oxidation of the Ge–Si bond in SiGe (modeled by the cluster GeH2(SiH3)-SiH3) by H2O2 combined with NH3 in aqueous solution, 3 further explicit waters, etchant at 1 mol/L, its parts already together, multistep oxidation | ωB97M-V/SMD//B3LYP-D4 (remark: this method missed its lab check; the vibrations don't confirm a saddle; ωB97M-V's barriers for Ge and SiGe are far above those from measured etch rates) | ΔG‡(25 °C, largest rise from reactants or any earlier minimum) 78.0 kJ mol⁻¹ | log10 of the pseudo-first-order Eyring rate constant per bond in s⁻¹ at 25 °C and 1 mol/L preassociated etchant -0.9
the aqueous cleavage of the Si-N bond of Si(OH)2-NH in the ring Si(OH)2NH(SiH2NH) (a cluster model of silicon nitride) by HF, 3 further explicit waters, etchant at 1 mol/L, direct path with no adduct | r²SCAN-D4/SMD//B3LYP-D4 (remark: this method missed its lab check; ωB97M-V's Si-N barriers are far below those from measured etch rates) | Gibbs free energy barrier at 25 °C (largest rise from the reactants or any preceding minimum, including off-path minima) 54.8 kJ mol⁻¹ | lg(k/s⁻¹) per bond from Eyring theory at 25 °C and c(etchant) = 1 mol/L 3.2
Ge–Si oxidation by HO2⁻(aq) in SiGe modeled as the Ge(SiH3)(OH)2-SiH3 cluster, 1 further explicit water, etchant at 1 mol/L, multistep oxidation | ωB97M-V/SMD//B3LYP-D4 (remark: this method missed its lab check; with so few waters the separated reactants lie too high, so the etchant seems too reactive; ωB97M-V's barriers for Ge and SiGe are far above those from measured etch rates) | ΔG‡(25 °C, largest rise from reactants or any earlier minimum) 38.1 kJ mol⁻¹ | lg(k/s⁻¹) per bond from Eyring theory at 25 °C and c(etchant) = 1 mol/L 6.1
aqueous-phase scission of the silicon–germanium bond in Si(GeH3)2F-GeH3 (a molecular model for SiGe) by the OH⁻ ion, 3 further explicit waters, etchant at 1 mol/L, associative path | ωB97M-V/SMD//B3LYP-D4 (remark: this method missed its lab check; ωB97M-V's barriers for Ge and SiGe are far above those from measured etch rates) | ΔG‡(25 °C, largest rise from reactants or any earlier minimum) 32.7 kJ mol⁻¹ | lg(k/s⁻¹) per bond from Eyring theory at 25 °C and c(etchant) = 1 mol/L 7.1 | per-bond log_10(k_TST/L mol⁻¹ s⁻¹) at 25 °C in the dilute limit 7.1
the aqueous cleavage of the Sc-N bond of Sc(OH)2(H2O)-NHSc(OH)2(H2O) (a cluster model of ScN) by F⁻, 3 further explicit waters, etchant at 1 mol/L, a path on which the metal first binds the new group | PBE0-D3(BJ)/SMD//B3LYP-D4 (remark: this method missed its lab check; the metal has fewer neighbors than in many solids, so may react far more easily than its film; the metal may hold too few waters; ωB97M-V's barriers on metals are below measured ones; forms with a further bridge, which can be much lower, were left out) | ΔG‡(25 °C, largest rise from reactants or any earlier minimum) 39.4 kJ mol⁻¹ | lg(k/s⁻¹) per bond from Eyring theory at 25 °C and c(etchant) = 1 mol/L 5.9
the aqueous cleavage of the Si-O bond of Si(CH3)(OH)2-OSiH3 (a cluster model of a low-k organosilicate) by water (helped by HF), 3 further explicit waters, etchant at 1 mol/L, an alternative to the lowest path found, associative path | ωB97M-V/SMD//B3LYP-D4 (remark: this method missed its lab check) | ΔG‡(25 °C, largest rise from reactants or any earlier minimum) 101.3 kJ mol⁻¹
H3PO4-aided aqueous reaction of water with the SiO2 model cluster Si(OH)3-OSiF3 that breaks the Si–O bond, 3 further explicit waters, etchant at 1 mol/L, an alternative to the lowest path found, associative path | LC-ωPBE-D3(BJ)/SMD//B3LYP-D4 (remark: this method missed its lab check) | ΔG‡(25 °C, largest rise from reactants or any earlier minimum) 82.1 kJ mol⁻¹
aqueous cleavage of the B-N bond of B(OH)2-NHB(NH2)2 (a cluster model of boron nitride) by HF, 3 further explicit waters, etchant at 1 mol/L, an alternative to the lowest path found, associative path | LC-ωPBE-D3(BJ)/SMD//B3LYP-D4 (remark: this method missed its lab check) | ΔG‡(25 °C, largest rise from reactants or any earlier minimum) 57.3 kJ mol⁻¹
Si-H cleavage by OH⁻(aq) in Si(SiH3)(OH)2-H (cluster model for Si), 3 further explicit waters, etchant at 1 mol/L, an alternative to the lowest path found, associative path | ωB97M-V/C-PCM//B3LYP-D4 (remark: this method missed its lab check) | ΔG‡(25 °C, largest rise from reactants or any earlier minimum) 39.0 kJ mol⁻¹
the aqueous oxidation of the Si-Ge bond of SiH(OH)2-GeH3 (a cluster model of SiGe) by H2O2, 3 further explicit waters, etchant at 1 mol/L, an alternative to the lowest path found, multistep oxidation | ωB97M-V/SMD//B3LYP-D4 (remark: this method missed its lab check; ωB97M-V's barriers for Ge and SiGe are far above those from measured etch rates) | ΔG‡(25 °C, largest rise from reactants or any earlier minimum) 118.0 kJ mol⁻¹
the aqueous oxidation of the Si-Sn bond of SiH2(OH)-SnH3 (a cluster model of SiGeSn) by peracetic acid, 3 further explicit waters, etchant at 1 mol/L, multistep oxidation | ωB97M-V/C-PCM//B3LYP-D4 (remark: this method missed its lab check) | ΔG‡(25 °C, largest rise from reactants or any earlier minimum) 85.1 kJ mol⁻¹ | lg(k/s⁻¹) per bond from Eyring theory at 25 °C and c(etchant) = 1 mol/L -2.1
aqueous cleavage of the As-O bond of As(OH)2-OAs(OH)2 (a cluster model of the native oxide of a III-V compound of As) by F⁻, 3 further explicit waters, etchant at 1 mol/L, associative path | ωB97M-V/SMD//B3LYP-D4 (remark: this method missed its lab check) | ΔG‡(25 °C, largest rise from reactants or any earlier minimum) 63.3 kJ mol⁻¹ | lg(k/s⁻¹) per bond from Eyring theory at 25 °C and c(etchant) = 1 mol/L 1.7 | per-bond log_10(k_TST/L mol⁻¹ s⁻¹) at 25 °C in the dilute limit 1.7